PET-OMat-S (machine-learned potential) gives W₂Al₂O₇ in C2/m (under an applied pressure of 5 GPa) (remark: doubtful: it relaxed to a cell whose proportions differ from the given one's by over 8%) an average volume per atom of 11.6 Å^3/atom.